First-principles data

When the Sn_{Hf}-Ta_{Hf} associate in monoclinic hafnia (charge 0, spin 1/2, about C1 symmetry, nucleus: Ta with 7 O at 1.92 to 2.21 Å, part of the defect, 3.45 Å from the atom with the most spin) is calculated with PBEsol on HSE06 geometries (remark: this charge is never the stable one), the net spin on the atom (in its Voronoi cell) is 0.101 electrons.